Computed values

formula	symmetry	system	method	strain energy [meV/atom]	avg. in-plane stress (+ = tension) [GPa]
rock-salt barium sulfide	Fm-3m	+2.4% biaxial strain in the (111) plane	MACE-MPA-0 (machine-learned potential)	9.085	1.762
intermetallic Ta5Nb2	I4/mmm	-3% biaxial strain in the (001) plane	PET-OMAD-S (machine-learned potential)	14.96	-5.495